{"compound": "Na₂CrO₄·4H₂O", "space_group": "P2₁/c, #14", "measured": "Na2CrO4(H2O)4 (phase not stated): refractive index 1.447 (at 589 nm, middle principal value)", "method": "r2SCAN shifted to the HSE06 gap", "zero-frequency electronic refractive index": 1.64, "ion-clamped dielectric constant": 2.69, "refractive index at 589 nm": 1.68, "birefringence in the long-wavelength limit": 0.035, "double refraction for 589 nm light": 0.036, "νd": 22}